First-principles data

- amorphous HfO2 surface bearing 6.7 OH groups per nm², (cyclopentadienyl)tris(dimethylamido)zirconium adsorbed on a full inhibitor layer of aniline (bound by aniline + OH* → C6H6N* + H2O; 4.2 per nm²), less one molecule per cell,, 1.19 nm² cell: optB88-vdW//r2SCAN+rVV10 (remark: not checked against measurements; one patch of a glass that a learned potential made) molecular adsorption energy (negative if bound) -1.03 eV
- methylated amorphous SiO2 (a model of SiOCH), with 2.8 Si-CH3 and 1.4 OH per nm², dicarbonyl(cyclopentadienyl)cobalt adsorbed on a full inhibitor layer of acetic acid (bound by AcOH + OH* → C2H3O2* + H2O; 0.7 per nm²), 1.45 nm² cell: rev-vdW-DF2//r2SCAN+rVV10 (remark: not checked against measurements; one patch of a glass that a learned potential made; the slab may have a lower form) molecular adsorption energy (negative if bound) -0.59 eV
- bare W(110), isopropoxodimethylaluminium adsorbed on a full inhibitor layer of butanethiol (bound by BuSH → C4H9S* + ½ H2; 6.1 per nm²), 1.48 nm² cell: r2SCAN+rVV10 (remark: not checked against measurements) molecular adsorption energy (negative if bound) -0.37 eV
- bare TiN(100) surface, Mo(CO)6 adsorbed on a full inhibitor layer of N,N-dimethylaniline (bound by PhNMe2 → C8H10N* + ½ H2; 2.2 per nm²), less one molecule per cell,, 1.78 nm² cell: rev-vdW-DF2//r2SCAN+rVV10 (remark: not checked against measurements; its electronic state is in doubt) molecular adsorption energy (negative if bound) -1.16 eV